Computed values

PET-OMat-S (machine-learned potential) run on hcp Co (P63/mmc), +4.5% shear strain between [1-100] and [0001] finished: lowest optical phonon at the zone centre (negative if imaginary) = 147.4 cm⁻¹
PET-OMat-S (machine-learned potential) run on Ag5Sn (P-62m), +2% biaxial strain in the (0001) plane, other dimensions held finished: energy relative to the unstrained cell = 7.656 meV/atom, mean in-plane stress, positive in tension = 3.044 GPa
LDA run on MgV2S2O4 (C2/m) finished: volume = 15.1 Å³ per atom
PBEsol run on Zn4InGaO7 (P63/mmc), -1.2% biaxial strain in the (11-20) plane (remark: without LO-TO splitting) finished: top optical phonon = 632 cm⁻¹